First-principles data

| formula | symmetry | system | theory | volume [Å³/atom] |
|---|---|---|---|---|
| Ca2RhCuGa | Imm2 | at 1 GPa | r2SCAN+SOC | 20.2 |